Compound, System, Method, Remark, Result
[Co(H2O2)(O2)(H2O)4]⁺(aq), "octahedral, quintet, ligand bound by 1 O and 1 OH, protonated at O and coordinated O; ligand, in any protonation state: peroxide", ωB97M-V/SMD//B3LYP-D4 with no outer waters, "a ligand is largely a radical, so the oxidation state is only formal", Co partial atomic charge (IAO) 1.41 e; IAO charge on the H2O2 ligand -0.08 e; IAO charge on the O2 ligand -0.74 e; IAO charge per coordinated H2O (avg.) 0.10 e; most positive H atomic charge (IAO) 0.442 e; Co spin population 2.78
aqueous [Co(NH3)(H2O)5]³⁺ ion, "singlet state, octahedral geometry", ωB97M-V/SMD//B3LYP-D4 with no outer waters, -, Co partial atomic charge (IAO) 1.49 e; intrinsic atomic orbital charge on the ammonia ligand 0.38 e; IAO charge per coordinated H2O (avg.) 0.23 e; most positive H atomic charge (IAO) 0.460 e